DFT results

crystal; symmetry; theory; remark; mean Fermi velocity ⟨v_F⟩ [10⁵ m/s]
La2CoAg; P4/mmm; PBEsol; doubtful; 3.673